First-principles data

Crystal, Space group, Theory, "Zero-point shift of the gap at a fixed lattice, with r2SCAN's phonons [meV]", "Shift of the gap at 300 K at a fixed lattice, with r2SCAN's phonons [meV]"
PbF2, Fm-3m, r²SCAN's harmonic phonons, -835, -1250